bare monoclinic HfO2(-111), one impact of a neutral 25 eV Cl atom, incident along the normal, aimed at a point 0.1 Å from the highest Hf atom, on a line that passes 1.69 Å from O at the top and 0.10 Å from Hf 0.9 Å below the top, slab at 0 K, at the moment of the greatest force on the projectile
functional: r2SCAN molecular dynamics
remark: the total energy wasn't well conserved; one trajectory, not a mean
projectile kinetic energy E_k: 0.27 eV

pristine (100) facet of TiN, one impact of a neutral 5 eV H atom, normal impact, line of incidence missing the top N by 1.08 Å and the Ti 0.2 Å below the top by 1.12 Å, substrate at 0 K, z measured downward from the highest host atom, z < 0 above
functional: r2SCAN molecular dynamics
remark: the total energy wasn't well conserved; one trajectory, not a mean; leaves out the loss to the electrons, which may be larger
projectile's kinetic energy 0.3 fs into the simulation: 5.49 eV
projectile's kinetic energy 2.2 fs into the simulation: 5.84 eV
projectile's kinetic energy 4.1 fs into the simulation: 5.92 eV
projectile's kinetic energy 6 fs into the simulation: 4.20 eV
projectile's kinetic energy 8.7 fs into the simulation: 3.23 eV
projectile's kinetic energy 11.2 fs into the simulation: 2.92 eV

Cl-covered Si0.5Ge0.5(100)(2×1) (two Cl per dimer, one on each atom), one impact of a neutral 25 eV Ne atom, normal incidence, aimed 0.1 Å from the highest Si atom, on a line passing 0.64 Å from an Cl 1.9 Å above the top and 0.10 Å from an Si at the top, slab at 0 K, depths below the host's highest atom, negative above it
functional: r2SCAN molecular dynamics
remark: one trajectory, not a mean
projectile's kinetic energy 0.8 fs into the simulation: 24.99 eV
projectile's kinetic energy 5 fs into the simulation: 24.84 eV
projectile's kinetic energy 9.3 fs into the simulation: 23.14 eV
projectile's kinetic energy 14 fs into the simulation: 13.17 eV
projectile's kinetic energy 16.5 fs into the simulation: 7.41 eV
projectile's kinetic energy 22.2 fs into the simulation: 7.92 eV

reconstructed F-terminated a-Al2O3 surface, one impact of a neutral 25 eV H atom, normal incidence, aimed 0.1 Å from the highest Al atom, on a line passing 0.84 Å from an F 1.3 Å above the top and 0.10 Å from an Al at the top, slab at 0 K, depths below the host's highest atom, negative above it
functional: r2SCAN molecular dynamics
remark: one trajectory, not a mean; a learned potential made the glass
projectile's kinetic energy 5.6 fs into the simulation: 2.90 eV
projectile's kinetic energy 6.6 fs into the simulation: 16.43 eV
projectile's kinetic energy 8.6 fs into the simulation: 21.98 eV
projectile's kinetic energy 10.5 fs into the simulation: 22.03 eV
projectile's kinetic energy 11.5 fs into the simulation: 22.02 eV
projectile's kinetic energy 13.4 fs into the simulation: 22.03 eV

clean W(110), one impact of a neutral 25 eV Kr atom, incidence along the surface normal, impact parameter 0.87 Å with respect to first-layer W and 0.84 Å with respect to W at 2.1 Å depth, surface temperature 0 K, depth counted downward from the top host atom
functional: r2SCAN molecular dynamics
remark: one trajectory, not a mean
projectile's kinetic energy 1.3 fs into the simulation: 25.04 eV
projectile's kinetic energy 9.8 fs into the simulation: 25.02 eV
projectile's kinetic energy 18.4 fs into the simulation: 24.85 eV
projectile's kinetic energy 27 fs into the simulation: 23.86 eV
projectile's kinetic energy 36.2 fs into the simulation: 17.45 eV
projectile's kinetic energy 42.9 fs into the simulation: 7.21 eV